pseudomorphic Pb on monolayer WS2 / rev-vdW-DF2 (remark: the same calculation in r2SCAN+rVV10 missed its lab check on wetting; the program warned about an electronic state) / average energy per atom to desorb the whole first monolayer as free atoms: 2.63 eV
epitaxial Pb film lattice-matched in plane to the bare ZrN(100) substrate / rev-vdW-DF2 (remark: the same calculation in r2SCAN+rVV10 missed its lab check on wetting; the program warned about an electronic state) / average energy per atom to desorb the whole first monolayer as free atoms: 3.11 eV
epitaxial Pt strained to the in-plane lattice of Al(100) / PBEsol (remark: the same calculation in r2SCAN+rVV10 missed its lab check on wetting; the program warned about an electronic state) / average energy per atom to desorb the whole first monolayer as free atoms: 7.51 eV
epitaxial Pd strained to the in-plane lattice of Zr(0001) / r2SCAN+rVV10 (remark: this method missed its lab check on wetting; the slab's magnetism may be an artefact) / average energy per atom to desorb the whole first monolayer as free atoms: 5.41 eV / energy change per atom on swapping the first monolayer with the substrate's outermost layer: 0.36 eV